First-principles data

Ga substituting for Si in SiSn (R-3m) (1 in 14) was studied in PET-OMAD-S (machine-learned potential), where its substitutional energy equals -0.60 eV.

Within LDA, In<sub>4</sub>NAs<sub>3</sub> (#160) is found to have a density of states within about 0.2 eV of the Fermi energy of 0.103 states/eV per atom.